Computed values

PbSnCdBeAs₄ (C2) by HSE (remark: doubtful: it includes the strain energy of another functional's geometry) => ΔE_mix vs. I4̄ BeCdSn₂As₄ and I4̄ BeCdPb₂As₄ 6.889 meV per atom
Mg2SnSiN4 (P2221), neutral Si vacancy, 32-atom cell, from the pure elements by r2SCAN+D3(BJ) (remark: doubtful: it includes the strain energy of another functional's geometry) => defect formation enthalpy ΔHf 11.40 eV
MgS (P42/mnm) by LDA => formation enthalpy -1.52 eV/atom; vs observed: MgS (Fm-3m): formation enthalpy = -346 kJ/mol (298.15 K)
ordered Ga₀.₂₅Al₀.₇₅P₀.₅As₀.₅ (Cmm2), germanium on the gallium site, 1 of 4 replaced by GGA-PBEsol => substitution energy E_sub 1.43 eV
GaCuPt₄ (C2/m), (100) surface, 11.0 Å thick layer by vdW-DF2 => work function 5.52 eV
ordered CaRhSn₀.₅Si₀.₅N (P2₁/m) by r²SCAN => formation enthalpy -0.84 eV/atom
AgMoZr₆ (C2/m) by GGA-PBEsol (remark: doubtful: it relaxed to a cell whose proportions differ from the given one's by over 8%) => stiffness matrix element C33 144.9 GPa, stiffness matrix element C44 52.10 GPa, Poisson's ratio from the Hill-averaged bulk and shear moduli 0.336, polycrystalline longitudinal sound velocity 4.723 km s⁻¹, shear sound speed (polycrystalline) 2.346 km s⁻¹, Debye temperature ΘD from the average sound velocity 287.1 K
Ca2Cu3Ga2 (C2/m), Sn substituting for Ga, 1 in 8 by r²SCAN => a-axis lattice constant 10.79 Å, b 4.091 Å, unit-cell edge length c 6.864 Å, average distance from the dopant site to its 5 nearest neighbors 2.622 Å, atomic volume change ΔΩ/Ω0 1.537 %
AlGaInP₃ (Cc) by WC => direction-averaged hole mass mh (harmonic mean) 0.240 m₀
Mg3RuPd2Ge3 (P-62m) by HSE => volume 16.0 A^3/atom
Ga₈InZn₆ (R3̄), (0001) surface, 9.4 Å thick layer by GGA-PBEsol => specific surface energy 0.60 J/m2
SnIn₂ZnN₄ (Pmm2) by r²SCAN => computed E_gap 0.00 eV
TiCuTlTe₃ (P2₁/m), (010) surface, 7.8 Å thick layer by HSEsol => computed direct band gap 1.308 eV
ZnNiIrBa (R3m), magnesium on the zinc site, 1 of 8 replaced by HSE => substitution energy E_sub 0.55 eV
Al3B5N5P3 (Cm) by optB88-vdW => computed direct band gap 2.133 eV
Bi₂RuNaO₆ (P2₁/c), (001) surface, 4.0 Å thick layer by GGA-PBEsol (remark: not the ground state; doubtful: the gap is so narrow that the bands may be crossed or inverted) => computed E_gap 0.03 eV